First-principles data

| Crystal | Space group | Functional | Re(ε) at 633 nm | Imaginary part of the dielectric function at 633 nm |
|---|---|---|---|---|
| Ga4Pd3IrY2 | P-4m2 | DFT (r2SCAN) | -7.1 | 14 |